Simulation summary

formula & space group & case & theory & remark & result \\
\hline
2H-tungsten(IV) selenide & P6$_3$/mmc & (H$_\text{i}$–V$_\text{W}$) defect complex, 2H polytype, at the measured lattice, charge -1, atom: Se with 2 W at 2.48 Å, 2.6 Å from the defect & r2SCAN ΔSCF & such values missed their lab check, which had only other elements; the ground state's spin is unsure & Se 3d core-level shift (CLS) referenced to the ideal bulk crystal -1.35 eV; initial-state Se 3d binding-energy shift with respect to the pristine crystal -1.09 eV; core-hole screening component of the selenium 3d XPS chemical shift vs. the defect-free crystal -0.26 eV \\
elemental silicon-I & - & (Se$_\text{Si}$–As$_\text{Si}$) defect complex, charge +1, atom: Se with 3 Si at 2.39 Å, part of the defect & r2SCAN ΔSCF & such values missed their lab check, which had only other elements; one k-point can split like atoms by about 0.3 eV; less sure, as charge may have moved towards the hole & Se 3d XPS chemical shift vs. Se on the Si site (q = 0) 0.04 eV; Se 3d XPS shift due to final-state effects (referenced to selenium substituting for silicon in the 0 charge state) 0.23 eV \\